DFT results

GGA-PBEsol predicts that Ba5Mg (P4/mmm) has a compression modulus of 10 GPa.

LDA predicts that Hf2SnS4Te2 (P3m1) (-2.4% (0001) biaxial strain) has a density of electronic states g(E) within roughly 0.2 eV on either side of the Fermi level of 0.312 states/eV per atom.

MACE-MPA-0 (machine-learned potential) gives CrRuGa (P3m1) an enthalpy of formation of -0.13 eV per atom.

SevenNet-l3i5 (machine-learned potential) gives BaCa5O6 (C2/m) (+3% (001) biaxial strain) an E(ε) − E(0) of 15.65 meV atom⁻¹ and a mean in-plane stress σ∥ (positive = tensile) of 5.188 GPa.